Calculated properties

monoclinic Mg5SSe5Sr (Cm, no. 8)
functional: DFT-HSE06
formation energy per atom: -1.52 eV/atom